First-principles data

| Compound | Space group | Method | Theoretical bandgap [eV] |
|---|---|---|---|
| Ni₂ZnSi₃ | R3m | r²SCAN | 0.00 |